Calculated properties

BaRe2P2 in I4/mmm / r²SCAN / magnetic moment: 0.00 Bohr magnetons per atom
BaGa2Te4 in I422 / HSE / calculated minimum direct band gap: 1.54 eV